Calculated properties

SrIn₂O₄ (Ama2, orthorhombic)
functional: GGA-PBEsol
lowest zone-center optical phonon frequency (negative if imaginary): -62.77 cm-1

Sc₃RuAg₂ (P4/mmm, tetragonal), uniaxially strained by +2% along [001]
functional: r²SCAN
theoretical band gap E_g: 0.00 eV

LiLuAg (P6̄2m, hexagonal)
functional: r²SCAN
formation enthalpy: -0.16 eV atom⁻¹

MgZn₅SSe₅ (Pm, monoclinic)
functional: GGA-PBEsol
formation enthalpy: -0.78 eV atom⁻¹